First-principles data

formula  space group  case  method  remark  result
monoclinic PNO₂F₆  C2/m  -  HSE06+D3(BJ)  -  calculated min. direct gap 5.673 eV
monoclinic C₄H₁₂Br₄CuN₂  C2/c  12 GPa  SevenNet-0+D3(BJ) (machine-learned potential)  doubtful: it relaxed to a cell whose proportions differ from the given one's by over 8%; without LO-TO splitting  maximum zone-center phonon frequency (no LO-TO splitting) 3158 1/cm
orthorhombic Co₂Pt  Cmcm  -  MS-PBEl  -  calculated electronic band gap 0.00 eV
hexagonal Ba₆AlSbP  P-6  -  hybrid DFT (HSE06)  -  electronic DOS in a window of about ±0.2 eV centered on the Fermi energy 0.563 states/eV per atom
tetragonal La₂Ir₃RhGe₄  P-4m2  -  DFT-LDA  -  cell volume per atom 18.0 Å3/atom
hexagonal AuZn₅  P-62m  -  TPSS  -  electronic DOS in a window of about ±0.2 eV centered on the Fermi energy 0.167 states/eV per atom
Au7Cu  I4/mmm  -  HISS  -  calculated electronic band gap 0.00 eV
Sr2CaBi2  Cmc21  -  DFT (PBEsol)  -  maximum first-shell Bi–neighbour separation r_max 3.884 Å
orthorhombic MgAg₂GeTe₄  Ama2  -  AM05  doubtful: it includes the strain energy of another functional's geometry  energy relative to the ordered I-42m structure -2.266 meV/atom
monoclinic bismuth dioxide  C2/c  -1.5% isotropic strain within the (100) plane  DFT (r2SCAN)  doubtful  directional harmonic mean hole mass ⟨1/m_h*⟩⁻¹ 2.107 m_e
orthorhombic ordered PbSe₀.₄Te₀.₆  Immm  -  DFT (PBEsol)  -  cell volume per atom 31.4 Å3/atom
tetragonal Mg₄AgAl₃  P4/mmm  -  hybrid DFT (HSE06)  -  enthalpy of formation -0.04 eV atom⁻¹
SOI2  P21/m  on the lattice of SOBr2  HSE06+D3(BJ)  -  calculated electronic band gap 1.53 eV
Zr2Ti4FeAs2  Amm2  -  DFT (PBEsol)  -  calculated electronic band gap 0.00 eV
cubic Mg₂RuH₆  Fm-3m  3 GPa  DD-RSH-CAM  doubtful: the k-points may have missed a band edge, or a crossing of bands  calculated min. direct gap 5.511 eV
VSe5  Cmcm  spins ferromagnetic  r²SCAN+D3(BJ)  doubtful  electronic DOS in a window of about ±0.4 eV centered on the Fermi energy 0.158 states/eV per atom